First-principles data

4H-SiC (P63mc) with Te on 2.08% of the C sites (1.0×10²¹ cm⁻³) (periodic array of neutral dopants, site beside 4 Si (hexagonal), at the undoped r2SCAN lattice, site symmetry m, no spin-orbit coupling) was studied in TASK on r2SCAN geometries (remark: not checked against measurements; another form is close in energy, and other methods may prefer it), where its doping-induced shift of the lowest sublevel of the split valence band edge equals -0.411 eV, its SW of the lowest VBM sublevel equals 12 %, its energy of the second-lowest VBM-derived level in the doped crystal relative to the undoped VBM equals 0.056 eV, its weight of the second-lowest split VBM level in the spectral function equals 45 %, its shift on doping of the third-lowest level into which the valence band edge splits equals 0.205 eV and its spectral weight of the third-lowest level into which the valence band edge splits equals 33 %.

3C-SiC:In (F-43m, 1.56% of Si sites, [In] = 7.6×10²⁰ cm⁻³) (periodic array of neutral dopants, at the undoped r2SCAN lattice, no spin-orbit coupling) was studied in DFT (r2SCAN) (remark: not checked against measurements; its carriers are neither clearly free nor bound; the valence band edge is ill-defined), where its ΔE on doping, lowest split VBM level (minority spin) equals -0.169 eV, its host VBM character of the lowest VBM-derived minority-spin level equals 53 %, its ΔE_VBM (doped − undoped, 2nd-lowest sublevel, minority spin) equals 0.253 eV and its 2nd-lowest Ev sublevel spectral weight (minority spin) equals 44 %.

4H-SiC (P63mc) doped with germanium to 3.0×10²¹ cm⁻³ (6.25% of the carbon sites) (periodic array of neutral dopants, site beside 4 Si (hexagonal), at the undoped r2SCAN lattice, site symmetry 3m, no spin-orbit coupling) was studied in DFT (r2SCAN) (remark: not checked against measurements; another form is close in energy, and other methods may prefer it; the valence band edge is ill-defined), where its doping-induced shift of the lowest sublevel of the split valence band edge equals -0.326 eV, its SW of the lowest VBM sublevel equals 63 %, its energy of the second-lowest VBM-derived level in the doped crystal relative to the undoped VBM equals 1.509 eV and its weight of the second-lowest split VBM level in the spectral function equals 30 %.

ZnO:F (P6_3mc, N_F = 5.9×10²⁰ cm⁻³, substitutional on 1.39% of the O sublattice) (periodic array of neutral dopants, at the undoped r2SCAN lattice, no spin-orbit coupling) was studied in TASK on r2SCAN geometries (remark: not checked against measurements), where its doping-induced shift of the lowest sublevel of the split valence band edge equals -0.264 eV, its SW of the lowest VBM sublevel equals 10 %, its energy of the second-lowest VBM-derived level in the doped crystal relative to the undoped VBM equals 0.013 eV and its weight of the second-lowest split VBM level in the spectral function equals 87 %.